First-principles data

Formula & Space group & Method & Density of states within about 0.4 eV of the Fermi energy [states/eV per atom] & Maximum phonon frequency at Γ (simulation cell) [cm-1] \\
\hline
intermetallic BaCa$_{3}$Sn$_{2}$Bi$_{2}$ & Fmmm & DFT-HSE06 & 0.404 & 171.4 \\